Computed values

A-lanthanum sesquioxide, Ge–N complex (Ge_La–N_O); DFT-HSE06 (remark: Ge_La–N_O(+8) may not be converged); metastable E(7+/8+) - E_VBM 1.10 eV; metastable E_CBM - E(7+/8+) 4.21 eV
theta-aluminum(III) oxide, vacancy–H complex (Vac_Al–H_i); PBE0 (remark: v_Al–H_i(-4) may not be converged; v_Al(-3) may not be converged); complex binding energy for (Vac_Al–H_i)⁴⁻ from Vac_Al³⁻ + H_i⁻ (positive means attraction) -0.77 eV